Relaxed structures from a DFT study of the reaction AlCl3* → AlCl2* + Cl* on Al/Ir-terminated IrAl(110) precovered with 2.9 CH2CHCH2 per nm²

They can include metastable forms and reference structures, such as a clean host or a free molecule. Learned potentials proposed many of the starting structures, and made any amorphous part.

A slab (Al32C9H15Ir32), relaxed in rev-vdW-DF2 with the first 32 atoms held:
88
Lattice="10.4141 0 0 -3.4714 9.8185 0 0 0 22.5" pbc="T T F"
Ir 0.868 1.227 6
Al 3.471 1.227 6
Ir 6.075 1.227 6
Al 8.678 1.227 6
Al 0 3.682 6
Ir 2.603 3.682 6
Al 5.207 3.682 6
Ir 7.81 3.682 6
Ir -0.868 6.136 6
Al 1.736 6.136 6
Ir 4.339 6.136 6
Al 6.943 6.136 6
Al -1.736 8.591 6
Ir 0.868 8.591 6
Al 3.471 8.591 6
Ir 6.075 8.591 6
Al 0 0 8.126
Ir 2.603 0 8.126
Al 5.207 0 8.126
Ir 7.81 0 8.126
Ir -0.868 2.455 8.126
Al 1.736 2.455 8.126
Ir 4.339 2.455 8.126
Al 6.943 2.455 8.126
Al -1.736 4.909 8.126
Ir 0.868 4.909 8.126
Al 3.471 4.909 8.126
Ir 6.075 4.909 8.126
Ir -2.603 7.364 8.126
Al 0 7.364 8.126
Ir 2.603 7.364 8.126
Al 5.207 7.364 8.126
Ir 0.85 1.231 10.224
Ir 6.041 1.259 10.224
Ir 2.623 3.681 10.229
Ir 7.811 3.663 10.223
Ir 4.371 6.11 10.206
Ir -0.87 6.15 10.225
Ir 0.832 8.61 10.208
Ir 6.119 8.571 10.223
Al 3.475 1.23 10.29
Al 8.673 1.214 10.286
Al -0.002 3.683 10.284
Al 5.199 3.679 10.312
Al 6.947 6.141 10.289
Al 1.748 6.154 10.282
Al -1.733 8.584 10.313
Al 3.469 8.586 10.252
Al 1.735 2.455 12.305
Al -1.723 4.917 12.306
Ir 2.616 7.366 12.277
Ir 4.326 9.799 12.269
Ir 2.65 0.035 12.404
Al 6.937 2.436 12.403
Ir 0.836 4.885 12.398
Al 3.479 4.946 12.45
Ir 6.107 4.95 12.399
Al 5.143 7.389 12.42
Al 1.785 9.757 12.421
Al 6.927 9.802 12.41
Ir 4.306 2.434 12.493
Ir -0.846 2.466 12.474
Ir 7.805 7.337 12.49
Al 0.039 7.376 12.463
C 2.83 0.556 14.509
C 3.455 1.911 14.54
C 0.073 2.981 14.508
C 0.641 4.362 14.502
C 6.44 5.361 14.507
C 7.581 6.314 14.533
C 4.87 2.084 14.593
C 9.088 2.71 14.608
C 7.4 7.725 14.619
H 5.486 1.199 14.801
H 0.743 2.18 14.836
H 2.846 2.736 14.924
H 8.431 3.542 14.878
H -1.866 5.917 14.867
H 6.397 8.095 14.866
H 1.852 0.547 15.011
H 8.771 1.751 15.023
H 5.257 3.001 15.04
H 1.612 4.417 15.013
H 6.674 4.435 15.05
H -0.033 5.077 14.996
H 5.537 5.808 14.951
H -2.206 8.321 15.044
H 0.004 9.629 14.999
